Calculated properties

compound, symmetry, system, functional, remark, result
MgPd₄As₂, No. 1, "neutral As vacancy (VAs) (site 4 of 4), 28-atom host supercell", HSE06 hybrid DFT, -, DOS near EF (about ±0.4 eV) 0.300 states/eV per atom
AuCu₂GaTe₄, No. 121, "neutral native Ga interstitial (Gaᵢ), 32-atom host supercell", HSE06 hybrid DFT, -, DOS near EF (about ±0.4 eV) 0.378 states/eV per atom
V₃PtS₇Te, No. 160, -, r2SCAN meta-GGA, -, DOS near EF (about ±0.4 eV) 0.458 states/eV per atom; DOS spin polarization near EF 51.79 %; maximum local spin moment 1.330 Bohr magnetons
NbPt, No. 123, "neutral Pt vacancy (VPt), 32-atom host supercell", HSE06 hybrid DFT, -, DOS near EF (about ±0.4 eV) 0.524 states/eV per atom
L12 TiPd3, Pm-3m, "Cd substituting for Pd, 1 in 24", HSE06 hybrid DFT, -, DOS near EF (about ±0.4 eV) 0.788 states/eV per atom
NiAu₃, No. 123, -, GGA-PBEsol, "doubtful: the average over energy may be far from the value at the Fermi level itself, and can even change the other way", DOS near EF (about ±0.4 eV) 0.921 states/eV per atom
YPd₆Ga₄, No. 187, "substitutional Zn impurity at the Ga site (ZnGa) (9-fold site), 1/12 substitution", HSE06 hybrid DFT, -, DOS near EF (about ±0.4 eV) 0.332 states/eV per atom
dinickel boride (Ni₂B), No. 140, -, GGA-PBEsol, -, DOS near EF (about ±0.4 eV) 0.651 states/eV per atom
TiBiAl2O6, R3, "neutral Li interstitial, 40-atom cell", r2SCAN meta-GGA, "doubtful: the run may have ended in a false, metastable or unconverged electronic or spin state", DOS near EF (about ±0.4 eV) 0.191 states/eV per atom
fcc palladium, -, "Re at a substitutional site (RePd), dopant: Re, 6.25%", HISS, -, DOS near EF (about ±0.4 eV) 0.788 states/eV per atom
BaGa₃Al₄, No. 123, "substitutional La impurity at the Ba site (LaBa), 1/4 substitution", HSE12, -, DOS near EF (about ±0.4 eV) 0.219 states/eV per atom
ordered Mg₀.₂₅Zn₀.₇₅Pd, No. 123, -, vdW-DF2, -, DOS near EF (about ±0.4 eV) 0.254 states/eV per atom
MgCuSnS4, Imma, "Sb substituting for Mg, 1 in 4", HSE12, -, DOS near EF (about ±0.4 eV) 0.296 states/eV per atom
MoSi2-type Cr₂Al, -, "substitutional Ti impurity at the Cr site (TiCr), 1/18 substitution", GGA-PBEsol, -, DOS near EF (about ±0.4 eV) 0.778 states/eV per atom
V2MoIr, Fm-3m, "Zr substituting for V, 1 in 16", HSE06 hybrid DFT, -, DOS near EF (about ±0.4 eV) 0.749 states/eV per atom
HfTi2TaN4, P3m1, "Zr substituting for Ta (site 1 of 2), 25% Zr", HSE06 hybrid DFT, -, DOS near EF (about ±0.4 eV) 0.275 states/eV per atom
PtSTe, No. 11, "neutral S antisite on the Pt site (SPt), 24-atom host supercell", GGA-PBEsol, -, DOS near EF (about ±0.4 eV) 0.306 states/eV per atom
Ga4NP2Sb, Pmm2, "Se substituting for Sb, 1 in 4", r2SCAN+SOC, -, DOS near EF (about ±0.4 eV) 0.120 states/eV per atom
Y₂Co₂Zn, No. 71, "substitutional Pt impurity at the Co site (PtCo), 1/12 substitution", r2SCAN meta-GGA, -, DOS near EF (about ±0.4 eV) 0.718 states/eV per atom; DOS spin polarization near EF -22.38 %; net spin magnetization integrated over the cell 6.208 Bohr magnetons; maximum local spin moment 1.355 Bohr magnetons
Ca2NiZn7, P-4m2, "neutral Zn vacancy (site 1 of 5), 30-atom cell", OFR2, -, DOS near EF (about ±0.4 eV) 0.450 states/eV per atom
TaCo₂Ga, No. 225, -, SCAN, -, DOS near EF (about ±0.4 eV) 0.236 states/eV per atom; DOS spin polarization near EF 78.79 %; maximum local spin moment 1.162 Bohr magnetons
HfWCr₄, No. 216, "substitutional Cu impurity at the Cr site (CuCr), 1/16 substitution", BLYP, -, DOS near EF (about ±0.4 eV) 1.009 states/eV per atom
ScAgZn₂, No. 225, "neutral Sc antisite on the Ag site (ScAg), 32-atom host supercell", HSE06 hybrid DFT, -, DOS near EF (about ±0.4 eV) 0.331 states/eV per atom
La₅Co₂Te, No. 69, "substitutional Se impurity at the Te site (SeTe), 1/4 substitution", GGA-PBEsol, -, DOS near EF (about ±0.4 eV) 1.070 states/eV per atom